Calculated properties

- Cd3Hg3S2Se4 (space group P1): r2SCAN+rVV10 (remark: doubtful: it includes the strain energy of another functional's geometry) excess enthalpy over a mechanical mixture of Cc Cd3SSe2 and Cc Hg3SSe2 0.946 meV per atom